Calculated properties

formula, symmetry, functional, result
Sr6TiRu2O12, C2/m, r²SCAN, DOS-weighted average phonon frequency ωav 295 cm-1; Debye temperature from the first moment of the phonon density of states 567 K; largest phonon DOS gap 50 cm-1; zero-point energy (ZPE) 55.0 meV per atom; specific isochoric heat capacity cv at T = 298 K 0.446 J/(g K)
RuTeSe, P2_13, r²SCAN, upper limit of the phonon spectrum 278 cm-1; zone-center wavenumber νLO of the highest longitudinal mode 278 cm-1; DOS-weighted average phonon frequency ωav 183 cm-1; Debye temperature from the first moment of the phonon density of states 351 K; largest phonon DOS gap 0 cm-1; zero-point energy (ZPE) 34.0 meV per atom